r²SCAN+rVV10 predicts that AcCuCl<sub>4</sub> (#88) has a first-neighbor distance r(Cu–Cl) of 2.31 Å and a first-neighbor distance r(Ac–Cl) of 2.96 Å.
DFT-r2SCAN predicts that La4CoAg (P21/m) has a first-neighbor distance r(La–Co) of 2.67 Å and a first-neighbor distance r(La–Ag) of 3.08 Å.
DFT-r2SCAN gives Y2Cu3In (Fmmm) a NN Cu–Cu separation of 2.45 Å, a first-neighbor distance r(Cu–In) of 2.60 Å, a first-neighbor distance r(Y–Cu) of 3.00 Å and a first-neighbor distance r(Y–In) of 3.13 Å.
DFT-r2SCAN predicts that Co<sub>2</sub>Sn (#62) has a NN Co–Co separation of 2.49 Å and a first-neighbor distance r(Co–Sn) of 2.54 Å.
r²SCAN+rVV10 gives Rb2Sc2UTe6 (C2/m) a first-neighbor distance r(Sc–Te) of 2.94 Å, a first-neighbor distance r(U–Te) of 3.05 Å and a first-neighbor distance r(Rb–Te) of 3.60 Å.
DFT-r2SCAN predicts that MoCoNi2 (Cmcm) has a NN Ni–Ni separation of 2.47 Å and a first-neighbor distance r(Mo–Co) of 2.50 Å.
r²SCAN+rVV10 gives CsAuTe<sub>3</sub> (#15) a first-neighbor distance r(Au–Te) of 2.61 Å, a NN Te–Te separation of 2.82 Å and a first-neighbor distance r(Cs–Au) of 3.55 Å.
DFT-r2SCAN predicts that Mo<sub>2</sub>Ni<sub>3</sub>Ir<sub>4</sub> (#12) has a NN Ir–Ir separation of 2.57 Å, a first-neighbor distance r(Mo–Ni) of 2.59 Å and a first-neighbor distance r(Ni–Ir) of 2.62 Å.